Calculated properties

crystal & space group & system & functional & remark & result \\
\hline
HZO (HfZrO$_{4}$) & Pc & substitutional C impurity at the O site, polar o-phase, alternating Hf/Zr (001) layers, q = +3, 4-coordinate O site, defect point group C1 & HSE06 at r2SCAN's lattice & - & interatomic distance d_C–O from the defect C, averaged over 2 adjacent O atoms 1.381 angstrom \\
gas-phase dissociative electron attachment e⁻ + ZnCl2(NCMe) → ZnCl(NCMe) + Cl⁻ & - & NCMe: acetonitrile & CCSD(T)//ωB97X-D3(BJ) & not checked against measurements & 0 K thermochemical threshold energy 1.16 eV \\
silicon vacancy close to the Si(001)/Al$_{2}$O$_{3}$ interface & - & 8.6 Å into the Si from interface 2, the lower (001) face of Si against Al2O3, at a site bonded to 4 Si, Fermi level at the VBM of Si, against Si & DFT-HSE06 & one site in one model; a nearby site is lower; a lower state of another sort isn't counted; not checked against measurements & formation energy for a defect charge of +2 4.31 eV \\
initially bare rutile TiO2(110), after replacing 1.7 O per nm² by S & - & 1.15 nm² slab cell & r2SCAN+rVV10 & sensitive to the slab's thickness & back-bond scission count per cell 0 \\
galena (PbS) & Fm-3m & Ag on Pb's site & DFT-HSE06 & - & minimum Ag–S interatomic distance in charge state -1 2.60 angstrom; Ag off-site displacement, q = -1 0.72 angstrom \\
SnClI + HI → SnI$_{2}$ + HCl protolysis transition state in the gas phase & - & on the S = 0 spin surface & ωB97X-D3(BJ) & - & length of the forming H–Cl bond 1.73 angstrom; Mayer bond order of the forming H-Cl bond 0.29 \\
bare amorphous InGaZnO4 & - & recoil ejection of Zn from the surface, kick along the outward normal to the Zn atom, which has 3 Zn-O bonds to the surface and lies 1.55 Å below the highest atom, 1.16 nm² cell at 0 K, one trajectory after a recoil of 11.84 eV & r2SCAN molecular dynamics & a learned potential made the glass & E$_{⊥}$(Zn) at t = 8.98 fs 11.17 eV; E$_{⊥}$(Zn) at t = 18.62 fs 9.67 eV; E$_{⊥}$(Zn) at t = 27.28 fs 8.03 eV; E$_{⊥}$(Zn) at t = 38.97 fs 5.91 eV; E$_{⊥}$(Zn) at t = 52.67 fs 4.30 eV; E$_{⊥}$(Zn) at t = 68.83 fs 3.01 eV \\
clean (110) surface of molybdenum & - & one impact of a neutral 5 eV Cl atom, perpendicular impact, aimed 0.87 Å laterally from a surface Mo atom at the very top and 0.84 Å from a deeper Mo atom 2.1 Å beneath the top, 0 K slab & r2SCAN molecular dynamics & one trajectory, not a mean & total kinetic energy of the atoms remaining at the end of the 640 fs trajectory 2.18 eV; ΔE$_{pot}$(t$_{end}$ = 640 fs) -1.66 eV; dissipated energy E$_{diss}$ from damping that mimics the surrounding solid (end of run, 640 fs) 4.41 eV \\
gaseous TePhCl & - & name: chloro(phenyl)tellurium & ωB97X-D3(BJ) & - & distance from central Te to ligand C 2.086 angstrom; r(Te-Cl) 2.335 angstrom; bond angle ∠(C–Te–Cl) 96 degrees \\
O interstitial in an amorphous In-Zn mixed oxide (In:Zn = 1:3 by moles of metal) & - & site hosting a peroxo group at defect charge 0, one O having Zn neighbors at 1.98 and 2.00 Å, its partner Zn at 1.99 Å and In at 2.14 Å & DFT-r2SCAN & a learned potential made the glass; not checked against measurements, and a related check on crystals missed; a single hole may be bound too weakly; one site in one model; includes a lasting rearrangement of the glass & effective electron correlation energy (U) -0.45 eV \\
Lu$_{2}$Ni$_{2}$Al & Immm & (011) surface orientation, in-plane transport direction orthogonal to [100], no grain boundaries, purely diffuse surface scattering & r2SCAN + a Boltzmann size-effect model & not checked against measurements; its bulk resistivity comes from a calculation that missed its lab check & ρ(295 K) of a square wire, w = h = 5 nm 61.7 μΩ cm; ρ(295 K) of a square wire, w = h = 10 nm 45.5 μΩ cm; ρ(295 K) of a square wire, w = h = 20 nm 37.0 μΩ cm \\
hydrogen-terminated 4H-SiC (0001) with bilayer-height steps & - & reaction Cl(g) + H* → HCl(g) (abstraction by a radical) at a surface C atom at a step's edge, in-plane supercell area 2.62 nm² & RPBE//r2SCAN+rVV10 & r2SCAN+rVV10 missed its lab check on barriers; a barrierless path may exist; a higher saddle may lie on the way; other bonds change too & forward activation energy, maximum minimum-to-transition-state rise 0.76 eV \\
boron- and gadolinium-codoped wurtzite AlN, with 12.5% and 12.5% of cation sites occupied, respectively & - & zero external stress, single Al$_{36}$B$_{6}$Gd$_{6}$N$_{48}$ SQS cell, concerted ferroelectric switching via layered hexagonal geometry & HSE06 on r2SCAN+rVV10 geometries & not checked against measurements & polarization switching barrier 289.0 meV per formula unit \\
gaseous 1-methylcyclopentadiene (MeCpH) & - & C atom (bonded to 3 C), isolated gas-phase molecule & CCSD(T) with a fixed core hole on r2SCAN+rVV10 geometries & - & C 1s core-level shift with respect to C bound to 4 H atoms in gaseous CH$_{4}$ -0.73 eV \\
gaseous FeCp(NH2) & - & name: amido(cyclopentadienyl)iron & G0W0@ωB97X-D3(BJ)//ωB97X-D3(BJ) & not checked against measurements & vertical ionization energy from occupied level 1 (counted from the HOMO, degenerate levels as one) 7.7 eV; vertical ionization energy from occupied level 2 (counted from the HOMO, degenerate levels as one) 7.8 eV; vertical ionization energy from occupied level 3 (counted from the HOMO, degenerate levels as one) 8.3 eV; vertical ionization energy from occupied level 4 (counted from the HOMO, degenerate levels as one) 8.6 eV; vertical ionization energy from occupied level 5 (counted from the HOMO, degenerate levels as one) 9.0 eV; vertical ionization energy from occupied level 6 (counted from the HOMO, degenerate levels as one) 9.1 eV \\
hydroxylated α-Al2O3(0001), with 15.3 bridging OH per nm² & - & band of the O-H stretch of hydrogen-bonded OH bonded to two Al (the 3rd highest in wavenumber of 4 such; one mode per cell) at the reacting site after the step O-H* + (O)2HfCl2* → (O)3HfCl* + HCl (earlier: HfCl4 binds at O-H and loses Cl as HCl, then the grafted group loses Cl as HCl to another O-H), 1.4 nm² cell & DFT-PBEsol & not checked against measurements; the product may have lower forms; rough, from few k-points & infrared intensity per cell, sum of the two in-plane polarizations 600 km/mol \\
amorphous In-Zn oxide (In:Zn = 5:1) & - & Zn atom (bonded to 3 O; to 4 O without the defect; 2.30 Å from the defect) at interstitial H (charge -1; as a hydroxyl; nearest metals Zn at 2.3 Å, Zn at 2.6 Å, In at 2.7 Å, In at 2.7 Å and In at 3.0 Å) & DFT-r2SCAN & such values missed their lab check; a learned potential made the glass; it may ionize in a larger cell; metals trap two of the electrons, and in HSE06 such forms are almost never as stable as charge +1; includes a lasting rearrangement of the glass & zinc-67 quadrupolar coupling C_Q 23.5 MHz; EFG tensor asymmetry 0.15 \\
bilayer of GaSe-type Ga2SSe (S-Ga-Ga-Se from the bottom) on GaS sliding from AbbA BccB to AbbA CaaC stacking & - & stacking notation starts at the bottom, capitals mark anions, common in-plane lattice imposed on the layers & DFT (LDA) & not checked against measurements; the LDA lacks long-range dispersion & interlayer binding energy (in AbbA BccB stacking) 8.60 meV/Å² \\
the gas-phase abstraction Rh(MeCp)(chd) + F → Rh(cyclo[C(CH2)CHCHCHCH])(chd) + HF & - & chd: 1,3-cyclohexadiene & PW6B95-D3(BJ)//ωB97X-D3(BJ) & the same calculation in ωB97M-V missed its lab check on transition metals' reaction enthalpies & heat of reaction ΔH at 298 K -185.4 kJ mol⁻¹ \\
Zn replacing Si near the interface of an amorphous SiO$_{2}$ layer on amorphous InGaZnO$_{4}$ & - & within a-SiO$_{2}$, 1.0 Å beyond interface 1, first shell of 4 O & TASK & one site in one model; includes a wider rearrangement of the stack; involves a charge at which the stack's own anions bond to each other; not converged with the cell's size; the same calculation in HSE06 missed its lab check & E$_{t}$ − E$_{v}$ (+2/+1), a-InGaZnO$_{4}$ 0.48 eV; E$_{t}$ − E$_{v}$ (+1/-2), a-InGaZnO$_{4}$ 0.51 eV \\
bare Ta(110) & - & surface Ta atom (bonded to 10 Ta, and to Ge of the adsorbate; level with the adsorbate-free surface's top heavy atom) beside reacted GeH4 (split into GeH (on Ta) and 3 × H (on Ta)), coverage 0.81 per nm² & r2SCAN ΔSCF on r2SCAN+rVV10 geometries & its lab check passed, but had no case like this; other products may be lower & E$_{B}$(Ta 4f7/2) (E$_{F}$ = 0, calibrated to one experimental line) 21.78 eV; E$_{B}$(Ta 4f7/2) − E$_{B}$(substrate Ta 4f7/2) 0.21 eV; initial-state component of the Ta 4f7/2 binding energy shift with respect to the substrate line 0.25 eV; final-state (screening) contribution to the Ta 4f7/2 binding energy shift from the substrate line -0.04 eV \\
clean InAs (111)B substrate with the (2×2) surface structure & - & reaction AsH3(g) → AsH2* + H* (dissociative adsorption) at two atoms of one trimer (bare As and bare As), in-plane supercell area 1.92 nm² & transition-state theory on HSE06-D3(BJ)//r2SCAN+rVV10 & r2SCAN+rVV10 missed its lab check on barriers & base-10 logarithm of the per-site rate (s⁻¹, per free site) of barrier crossing from the gas at 1 Torr and 400 °C -8.5; base-10 logarithm of the per-site rate (s⁻¹, per free site) of barrier crossing from the gas at 1 Torr and 550 °C -6.3; base-10 logarithm of the per-site rate (s⁻¹, per free site) of barrier crossing from the gas at 1 Torr and 700 °C -4.7; lg(k/s⁻¹), adsorbed state → TS, at 400 °C -1.8; lg(k/s⁻¹), adsorbed state → TS, at 550 °C 0.9; lg(k/s⁻¹), adsorbed state → TS, at 700 °C 2.7 \\
monoclinic ZrO2 & P21/c & Ti on Zr's site next to a vacancy of O, in its lowest form at each charge & DD-r2SCAN & not checked against measurements & relaxation volume at charge +2, Fermi level at the top of the valence band -6.2 Å^3; defect relaxation volume in charge state +2 at E$_{F}$ = E$_{CBM}$ -5.6 Å^3; linear strain dependence of the formation energy under in-plane biaxial tension on (001), defect charge +2, Fermi level pinned at the valence band edge 136 meV/%; strain coefficient of the formation energy for uniaxial stress along [100], tension positive, charge state q = +2, E$_{F}$ = VBM 71 meV/% \\
aluminum (Al) & Fm$\bar{3}$m & random substitution of aluminum by sulfur, mean over directions with stationary atoms, 5.8 defects for every 100 sites of the host lattice & PBEsol + Kubo-Greenwood & many defects may have changed form on relaxing & residual electrical resistivity 22.2 μΩ cm; ρ$_{res}$/c (c = defect concentration) 3.8 μΩ cm per % of sites \\
otherwise clean (10$\bar{1}$0)-oriented GaN surface & - & reaction C2H5* + H* → C2H6(g) (recombinative desorption) at two top atoms that face each other across a trough (Ga-C2H5 and N-H), in-plane supercell area 1.32 nm² & ωB97M-V//r2SCAN+rVV10 & not checked against measurements & energy change of reaction, final state = separated products 1.18 eV; reaction energy with products still adsorbed 0.75 eV; E$_{des}$ (product) 0.44 eV \\
hafnon (hafnium orthosilicate) & - & substitutional Ti impurity at the Hf site complexed with a vacancy on the O sublattice, charge +1, spin 1/2, about Cs symmetry, nucleus: Ti with 7 O at 2.02 to 2.50 Å, part of the defect and with the most spin & DFT-HSE06 & - & atomic spin population (Voronoi partitioning) 0.920 electrons; integrated s spin density inside the atomic PAW sphere 0.005 electrons; l = 1 component of the spin population in the atom's PAW sphere 0.007 electrons; d-projected spin magnetization within the atom's PAW sphere 0.874 electrons \\
gaseous InC13H27O2 in the saturated vapor over solid In2(C5H9O2)2(C4H9)4 (C5H9O2 has SMILES [O-]CC1CCCO1, C4H9 has SMILES [CH2-]C(C)C) & - & molecular crystal, space group P-1, 1 formula unit per primitive cell, hypothetical packing copied from the Al analogue & r2SCAN-D4//rev-vdW-DF2 & the same calculation in rev-vdW-DF2 missed its lab check on differences between like compounds; melting and decomposition are ignored; this method overstates metal-organics' vapor pressures, on average over tenfold & gas-phase mole fraction at the 1 Torr saturation temperature 0.00044 \\
gaseous C6HF5 & - & name: pentafluorobenzene & binary-encounter-Bethe (BEB) theory on G0W0 levels//ωB97X-D3(BJ) & not checked against measurements & σ$_{ion}$ (total, electron impact, 10 eV) 0.0125 Å²; σ$_{ion}$ (total, electron impact, 12 eV) 0.386 Å²; σ$_{ion}$ (total, electron impact, 15 eV) 1.09 Å²; σ$_{ion}$ (total, electron impact, 20 eV) 3.15 Å²; σ$_{ion}$ (total, electron impact, 30 eV) 7.90 Å²; σ$_{ion}$ (total, electron impact, 50 eV) 13.0 Å² \\
an O vacancy with added NH near the interface of amorphous La2O3 on amorphous SiO2 & - & 1.8 Å into the amorphous La2O3 from interface 1 & DFT-r2SCAN & one site in one model; a lower electronic state wasn't relaxed; the passivant doesn't stay bonded at the defect; its depth differs with its charge; not checked against measurements & E$_{bind}$ relative to a free NH radical (Fermi energy at the CBM of amorphous La$_{2}$O$_{3}$, positive for exothermic binding) 7.69 eV \\
Cu(C$_{6}$H$_{5}$N$_{3}$)$_{2}$(H$_{2}$O)$_{4}$²⁺ (aq) & - & octahedral, doublet, ligand bound by 2 ring N, protonated at ring N ×2; ligand, in any protonation state: benzotriazole & B3LYP-D4/C-PCM with no outer waters & - & O–H bond length for the most positively charged H 0.972 angstrom; zero-point energy 829.0 kJ mol⁻¹; number of atoms directly bonded to the copper atom 6 \\
the aqueous conversion of [Sc(C3H3O4)(H2O)5]²⁺ (pentagonal bipyramidal, singlet, ligand bound by 2 carboxyl O, protonated at carboxyl O) to [Sc(C3H3O4)(H2O)7]²⁺ (dodecahedral, singlet, ligand bound by 1 carboxyl O, protonated at carboxyl O) & - & balanced by liquid water; ligand, in any protonation state: malonate & ωB97M-V/SMD//B3LYP-D4 with 12 explicit outer waters and a learned potential's vibrations & not checked against measurements; unsure by about 10 kJ/mol & standard-state Gibbs free energy change (25 °C) 9.0 kJ mol⁻¹ \\
wurtzite ZnO & P63mc & Mn on Zn's site, neutral, 5 unpaired electrons & DFT-r2SCAN & - & Mn self-force constant along the softest principal axis 10.1 eV/Å²; intermediate principal value of the onsite force-constant tensor Φ$_{ii}$ of the manganese atom 10.9 eV/Å²; on-site spring constant k$_{max}$ of manganese in the direction of greatest stiffness 10.9 eV/Å² \\